Calculated properties

| formula | space group | system | experiment | theory | remark | result |
|---|---|---|---|---|---|---|
| Y$_2$CI$_2$ | P$\bar{3}$m1 | point defect v$_{\mathrm{C}}^{0}$, 45-atom simulation cell | - | TPSSh | doubtful: the k-mesh, or the interpolation on it, may be too coarse | theoretical widest gap near the Fermi level 0.517 eV; theoretical gap between filled and empty levels 0.346 eV; net spin moment of the cell 2 μB; largest spin moment on one atom 0.092 μB |
| intermetallic Ta$_9$Nb$_2$(110) surface | C2/m | 8.9 Å thick film | - | rev-vdW-DF2 | - | density of states within about 0.2 eV of the Fermi level 1.210 states/eV per atom |
| Hf6NiTe2 | P31m | Br substituting for Te, 1 in 6 | - | MACE-MPA-0 (machine-learned potential) | - | substitution energy 1.64 eV |
| CaZnP (calcium zinc phosphide) | C2/m | (110)-oriented surface, 7.4 Å thick film | - | r2SCAN | - | mean distance to the nearest neighbour 2.547 Å; distance between the film's outermost nuclei 6.673 Å; shortest distance between two atoms 2.343 Å |
| Ti$_2$MoWGe$_4$Si$_4$ | C222 | - | - | PBEsol | - | volume 14.3 Å³ per atom |
| La$_2$InSi$_2$ (lanthanum indium silicide) | P4/mbm | - | - | rMS-RPBEl | - | density of states within about 0.4 eV of the Fermi level 0.451 states/eV per atom |
| AuBe5-type UNi$_5$ | - | point defect U$_{\mathrm{Ni}}^{0}$ (6-fold site), Ni-rich limit, 24-atom supercell | - | r2SCAN | - | formation energy 3.03 eV |
| intermetallic W$_6$Mo(100) surface | I4/mmm | 6.3 Å thick film | - | PET-MAD-S 1.6 (machine-learned potential) | - | surface energy 4.04 J/m² |
| Ba$_2$CuSi$_2$O$_7$ | C2/c | point defect Ar$_{\mathrm{i}}^{0}$, 24-atom simulation cell | - | HSE06 | - | theoretical gap between filled and empty levels 3.508 eV; net spin moment of the cell 2 μB; largest spin moment on one atom 0.756 μB |
| rutile VO2 | P42/mnm | (001) surface, 7.0 Å film | bulk VO2 (monoclinic, P21/c): optical gap 0.62 eV (semiconducting phase, just below the 340 K transition, optical measurements) | r2SCAN | doubtful | theoretical band gap 0.00 eV |
| Y$_2$NBi(100) surface | P4/nmm | 9.0 Å thick film | - | r2SCAN+rVV10 | - | electron affinity 2.91 eV |
| Pd3Se2 | R32 | - | - | PBEsol | - | theoretical band gap 0.00 eV |